First-principles data

compound & space group & case & functional & remark & result \\
\hline
orthorhombic CsGdZnTe$_3$ & Cmcm & iodine substituting for tellurium (4-fold site), 1 in every 18 substituted & r2SCAN & doubtful & net spin moment of the cell 42.53 μB; largest spin moment on one atom 7.086 μB \\
Zr2Ti2CrN5 & R3m & neutral Zr vacancy (site 2 of 2), 40-atom cell & SCAN+rVV10 & doubtful & net spin moment of the cell 10.26 μB \\
rhombohedral GaAl$_5$P$_6$ & R3 & neutral gallium monovacancy, periodic cell with 48 atoms & PBEsol & doubtful: the moment doesn't fit the electron count, so bands are partly filled on this k-mesh & net spin moment of the cell 2.252 μB; largest spin moment on one atom 0.258 μB \\
RbKS & Pnma & Ca substituting for Rb, 1 in 8 & AM05 & - & net spin moment of the cell 0.926 μB; largest spin moment on one atom 0.173 μB \\
altaite (PbTe) & - & neutral antisite lead on the tellurium sublattice, periodic cell with 32 atoms & PBEsol & doubtful & net spin moment of the cell 0.244 μB; largest spin moment on one atom 0.039 μB \\
rhombohedral HfNb$_2$Cr$_2$N$_5$ & R3m & cobalt substituting for chromium (site 1 of 2), 1 in every 8 substituted & HSE06 & doubtful: the cells may differ in a second way, such as a distortion that only some of them made, so their differences needn't come from the stated change & net spin moment of the cell 19.7 μB \\
Hg2Zn5S6Te & R3m & neutral Hg vacancy (site 1 of 2), 42-atom cell & r2SCAN0 & doubtful & net spin moment of the cell 0.000 μB \\
1T-HfSe$_2$ & - & manganese substituting for hafnium, 1 in every 9 substituted & LDA & - & net spin moment of the cell 3 μB; largest spin moment on one atom 2.974 μB \\
tetragonal MgV$_2$O$_4$ & I4$_1$/amd & chromium substituting for vanadium, 1 in every 8 substituted & HISS & - & net spin moment of the cell 1 μB; largest spin moment on one atom 2.620 μB \\
monoclinic Ba$_2$HfS$_4$ & P2$_1$/m & arsenic substituting for sulfur (site 1 of 3), 1 in every 16 substituted & r2SCAN & - & net spin moment of the cell 1 μB; largest spin moment on one atom 0.442 μB \\
monoclinic Ag$_2$CO$_3$ & - & molybdenum substituting for silver, 1 in every 12 substituted & TASK & - & net spin moment of the cell 5.01 μB; largest spin moment on one atom 3.371 μB \\
KAgRuF6 & P312 & neutral He interstitial, 27-atom cell & HSE06 & - & net spin moment of the cell 6 μB \\